Computed values

| Crystal | Symmetry | System | Method | Result |
|---|---|---|---|---|
| Mo2GaC MAX phase | P63/mmc | Ta substituting for Mo, 1 in 16 | GGA-PBEsol | density of states within about 0.4 eV of the Fermi level 0.573 states/eV per atom |
| CSV$_{2}$ | No. 166 | Se-on-S substitution (Se$_{S}$), 1 out of 7 | GGA-PBEsol | density of states within about 0.4 eV of the Fermi level 0.667 states/eV per atom |
| TiW | No. 59 | neutral missing W atom (V$_{W}$) (next to 4 Ti and 4 W), 32-atom supercell | OFR2 | density of states within about 0.4 eV of the Fermi level 1.175 states/eV per atom |
| CoNi2Sb | P4/mmm | - | GGA-PBEsol | density of states within about 0.4 eV of the Fermi level 0.898 states/eV per atom; shear modulus (Hill average) 94.64 GPa; Young's modulus (Hill average) 245.9 GPa; elastic constant C11 312.6 GPa; elastic constant C12 154.1 GPa; elastic constant C13 148.0 GPa |
| Ag$_{2}$LiPt$_{9}$ | No. 164 | - | r²SCAN | density of states within about 0.4 eV of the Fermi level 0.733 states/eV per atom; energy of mixing from Pt3Ag and Pt3Li in the Pm-3m structure 12.55 meV/atom |
| FeMnSi$_{2}$ | No. 123 | Co-on-Fe substitution (Co$_{Fe}$), 1 out of 8 | r2SCAN+rVV10 | density of states within about 0.4 eV of the Fermi level 0.664 states/eV per atom |
| Cu3Au-type CrPt$_{3}$ | - | Ca-on-Cr substitution (Ca$_{Cr}$), 1 out of 8 | r²SCAN | density of states within about 0.4 eV of the Fermi level 1.105 states/eV per atom; spin polarisation near the Fermi level 43.80 %; largest spin moment on one atom 3.212 μB |
| Ga2Al | P4/mmm | Ge substituting for Ga, 1 in 36 | r²SCAN | density of states within about 0.4 eV of the Fermi level 0.355 states/eV per atom |